[DFT-PBEsol] MgCdZn2O4 (Amm2, #38), -0.8% uniaxial strain along [010]: volume = 13.4 Å³/atom
[DFT-PBE] NbWSi4 (C2/m, #12), +1.5% biaxial strain in the (100) plane: volume = 14.6 Å³/atom